Calculated properties

Within PBEsol, trigonal HfGe2O6 (space group No. 162) is found to have a static ε_r of 19.4.

triclinic InIrCa4 (space group No. 2) was studied in r²SCAN, where its incompressibility equals 31 GPa.

Within HSE06, Al2SnO4 (space group Ama2) is found to have a calculated band gap E_g of 4.69 eV.

hexagonal Sn4Ta3Hf6C6 (space group No. 194) was studied in r²SCAN, where its shear modulus of elasticity equals 102 GPa and its modulus of elasticity equals 252 GPa.

A (100)-oriented surface of cubic Zr6ScN8 (space group No. 225) was studied in RPBE, where its RPBE-calculated hydrogen adsorption energy ΔE_H* equals -0.62 eV.

Within r²SCAN, interstitial Cu in CaTe2O7 (space group P3121) (remark: may include the filling of a band) is found to have a binding energy E_b of one inserted Cu atom of 1.16 eV.

Within r²SCAN, CaYGa4 (space group P6/mmm) is found to have a V/N of 21.9 Å3/atom.

Within r²SCAN, tetragonal Zn2GeS4 (space group No. 121) is found to have a V/N of 21.2 Å3/atom.

cubic Pd2TiLi (space group No. 225) was studied in r²SCAN, where its V/N equals 14.4 Å3/atom.

Within HSE06, rhombohedral ZrIn4S8 (space group No. 160) is found to have a calculated minimum direct energy gap of 1.96 eV.

Within r²SCAN, cubic CdAgRhSi (space group No. 216) is found to have a mass density of 9.26 g cm⁻³, a formation energy with respect to competing phases of 493 meV/atom, an atomisation energy per atom of 3.48 eV per atom and a N(E_F) of 0.51 per eV per atom.

Cu3Sb2Te3 (space group Pmmn) was studied in r²SCAN, where its formation energy equals -0.09 eV per atom.

Within r2SCAN+rVV10, orthorhombic Zn5S3F4 (space group No. 20) is found to have a formation energy of -1.75 eV per atom.

Within HSE06, tetragonal NpLuO4 (space group No. 141) is found to have a V/N of 12.2 Å3/atom.

Within r²SCAN, orthorhombic HfYGe2 (space group No. 31) is found to have a mass density of 8.43 g cm⁻³, a formation energy with respect to competing phases of 52 meV/atom, an atomisation energy per atom of 5.36 eV per atom and a N(E_F) of 0.41 per eV per atom.

Within r2SCAN+rVV10, against HSE06's band edges, Sb substituting for Te in monoclinic AlGa2Te3 (space group No. 12) is found to have an ionisation energy of the defect's deepest level with respect to the closer band edge of 0.47 eV, an acceptor ionization energy ΔE_A from the valence band edge of 0.47 eV, a classical carrier capture barrier ΔE_b of 2.10 eV and an acceptor-related photoluminescence band maximum ħω_max of 1.25 eV.

A (21-34)-oriented surface of rhombohedral ScY3O6 (space group No. 148) was studied in r²SCAN (remark: on (21−34), next to O and Y), where its activation barrier E_a for dissociative adsorption of H2(g) calculated with the r2SCAN functional equals 0.11 eV, its r2SCAN activation energy for dissociation of adsorbed H2 equals 0.25 eV, its transition-state energy E_TS for dissociative adsorption of H2 (r²SCAN) equals 0.11 eV and its r2SCAN final-state (FS) energy of H2 split into neighbouring adsorbates equals -0.51 eV.

monoclinic Ta2Sr3O8 (space group No. 7) was studied in HSE06, where its formation energy equals -3.08 eV per atom.

Within r²SCAN, a (100)-oriented surface of monoclinic Sn2RhSr4O10 (space group No. 14) is found to have a surface energy per unit area of 0.76 J/m^2.

Within r2SCAN+D4, Sb2Te3 (space group C2/m) is found to have a mean surface energy of the equilibrium morphology of 0.26 J/m^2, a fraction of the Wulff shape covered by the predominant {hkl} family of 33 %, a flatness of the minimum-surface-energy crystal shape of 1.58, a crystal elongation from the Wulff construction of 1.29, an ECS sphericity of 0.87 and an E_f of a 5 nm nanoparticle of -0.052 eV per atom.

Within the study of doping limits (r2SCAN+rVV10, against HSE06's band edges), Rb3BiO3 (space group P213) is found to have a CBM energy minus n-type Fermi-level pinning energy of 0.58 eV.

Within r2SCAN, against HSE06's band edges, P substituting for S in cubic TiCu4S4 (space group No. 215) is found to have an acceptor ionization energy ΔE_A from the valence band edge of 1.10 eV, an ionisation energy of the defect's deepest level with respect to the closer band edge of 1.10 eV, an acceptor-related photoluminescence band maximum ħω_max of 1.31 eV and a classical carrier capture barrier ΔE_b of 7.00 eV.

trigonal MnTe2 (space group No. 164) was studied in r2SCAN+U, where its formation energy equals -0.29 eV per atom. When MnTe2 (Pa-3) is measured, the formation enthalpy is -125.6 kJ/mol, or -0.4339 eV/atom.

Within rev-vdW-DF2, tetragonal PdSiSe3 (space group No. 90) is found to have a formation energy of -0.33 eV per atom.